DFT results

Crystal; Symmetry; System; Method; Remark; Result; lab value
hexagonal tantalum niobium arsenide TaNb5As6; P-6m2, hexagonal; -; r2SCAN; -; calculated E_g 0.0 eV; -
orthorhombic strontium lead titanium oxide SrPbTi2O6; Pmm2, orthorhombic; -2.25% biaxial strain in the (010) plane; WC; doubtful; hole effective mass (harmonic mean over directions) 0.787 mₑ; -
cubic Ir-Sn compound IrSn2; Fm-3m, cubic; at 3 GPa; PBEsol; -; "cell parameter a 6.292 Å; crystal density 11.46 g/cc; ⟨d_NN⟩ 2.724 Å; shortest Ir–X distance (X in the first shell) 2.724 Å; largest Ir–ligand distance in the first coordination shell 2.724 Å; ΔV/V_0 -2.144 %"; IrSn2 (cF12, Fm-3m) at ambient pressure: a = 6.34 Å
orthorhombic GeZrO3; Amm2, orthorhombic; -; PBE; -; "crystal density 4.838 g/cc; ⟨d_NN⟩ 1.956 Å; cell parameter a 4.041 Å; b-axis length 5.838 Å; c 6.165 Å; mean Ge-site bond distance (CN = 5) 2.368 Å"; -
8H-carborundum; P6_3mc, hexagonal; -4.5% uniaxial strain along [0001], other dimensions held; PET-OMAD-S (machine-learned potential); -; "energy relative to the unstrained structure 36.00 meV/atom; σ (uniaxial, tension positive) -25.35 GPa"; -
tetragonal strontium titanium tin oxide SrTi2SnO6; P4/mmm, tetragonal; at 3 GPa; r2SCAN; -; average volume per atom 12 A^3/atom; -
tetragonal barium lead tin oxide Ba2PbSnO6; P4/mmm, tetragonal; -; PBE; doubtful; D(E) averaged from about 0.2 eV below to about 0.2 eV above E_F 0.056 states/eV per atom; -
cubic Ag-Pd-Sn compound AgPd2Sn; F-43m, cubic; -; MACE-MPA-0 (machine-learned potential); -; average volume per atom 17 A^3/atom; -
PbSi5; P3m1; -; PBEsol; -; "crystal density 4.235 g/cc; ⟨d_NN⟩ 2.394 Å; cell parameter a 3.989 Å; c 9.891 Å; mean Pb-site bond distance (CN = 4) 2.585 Å"; -
cubic ruthenium nickel silicide RuNiSi; F-43m, cubic; -; PBEsol; -; softest optical mode frequency at q = 0 (negative if unstable) 223.6 cm-1; -
Ba2YCu3O8; P4/mmm; -; SevenNet-l3i5 (machine-learned potential); -; average volume per atom 13 A^3/atom; -
tetragonal lithium strontium niobium oxide Li2SrNb2O7; I4/mmm, tetragonal; +1.5% uniaxial strain along [001], other dimensions held; HSE06@PBE; -; calculated E_g 3.5 eV; -
HCdOBr; P63mc; -; PBE; -; static relative permittivity 9; -
monoclinic caesium hydrogen sulphate; -; -0.5% biaxial strain in the (100) plane; PBE; -; "energy relative to the unstrained structure 0.170 meV/atom; average in-plane stress (tensile positive) -0.087 GPa"; -
tetragonal Ba2SbI; P4/mmm, tetragonal; +2.4% biaxial strain in the (001) plane; LDA+SOC; -; avg. Fermi velocity v_F 2.430 10⁵ m/s; -
orthorhombic Nb-Cu-Al compound Nb2CuAl; Pmmm, orthorhombic; +1% biaxial strain in the (001) plane; BLYP; doubtful; avg. Fermi velocity v_F 3.392 10⁵ m/s; -